Calculated properties

When PX-phase PbTiO3 is calculated with DFT-PBEsol, the mh* (harmonic average over directions) is 1.143 m_e.
When ZrMo2O8 (space group P-3m1, trigonal) (at 3 GPa) is calculated with SCAN+rVV10, the mh* (harmonic average over directions) is 2.173 m_e.
When Cs2PbCl5Br (space group I4mm, tetragonal) is calculated with DFT (LDA) (remark: doubtful), the mh* (harmonic average over directions) is 1.334 m_e.
We ran HISS on CH7N7O4 (space group Pc, monoclinic) (-1% biaxial strain parallel to (001)) (remark: doubtful) and found that its mh* (harmonic average over directions) is 3.792 m_e.
We ran DFT (LDA) on ordered Ge1.5Si1.5N4 (space group R3, rhombohedral) (+3% [0001] uniaxial strain) (remark: doubtful) and found that its mh* (harmonic average over directions) is 1.284 m_e.
When C2H5O3Re (space group P2_1/c, monoclinic) is calculated with rVV10, the mh* (harmonic average over directions) is 5.286 m_e.
When CO2-I (-1.5% [110] uniaxial strain) is calculated with rev-vdW-DF2 (remark: doubtful), the mh* (harmonic average over directions) is 4.391 m_e.
When Ca2BiInS5 (space group Cmc2_1, orthorhombic) (at 6 GPa) is calculated with DFT-PBEsol, the mh* (harmonic average over directions) is 0.698 m_e.